Computed values

RPBE run on WRu4Ga3 (#166) finished: H adsorption energy (RPBE) = -0.63 eV, ΔE_CO* (RPBE) = -1.816 eV, RPBE adsorption energy of H relative to that of CO = 1.18 eV
hybrid DFT (HSE06) run on MgCdGe2P4 (#82) finished: formation energy per atom = -0.28 eV/atom